α-gallium nitride, Fe–In defect pair (Fe$_\text{Ga}$–In$_\text{Ga}$), charge +1, spin 2, about Cs symmetry, nucleus: Ga with 4 N at 1.93 to 1.96 Å, 3.24 Å from the atom with the most spin, mean of 2 alike
functional: DD-PBE0 on HSE06 geometries
remark: the isotropic part lacks core polarization
⁶⁹Ga isotropic hyperfine coupling: 11.6 MHz
b(⁶⁹Ga) (axial hf term, A∥ = a + 2b): 1.93 MHz

α-cristobalite SiO$_2$(101) with single silanols (one OH per surface Si) at 4.9 per nm², reaction O-V(NMe2)3* + H2O → O-V(NMe2)2(OH)* + HNMe2 (co-reactant's ligand exchange; following O-H* + V(NMe2)4 → O-V(NMe2)3* + HNMe2; the grafted V is bonded to one O of the surface), 1.63 nm² cell
functional: rev-vdW-DF2//r²SCAN+rVV10
remark: not checked against measurements; the reference surface isn't in its lowest form; the reference surface relaxed to a lower form
precursor-state adsorption energy before reaction (negative = bound): -0.52 eV
ΔE$_{rxn}$ from the separated reactants to the separated products: -0.12 eV
reaction energy at the most stable site found, from separated reactants to separated products: -0.35 eV
energy of reaction from isolated reactants to adsorbed products, before any product desorbs: -0.75 eV
desorption energy of the gaseous product: 0.63 eV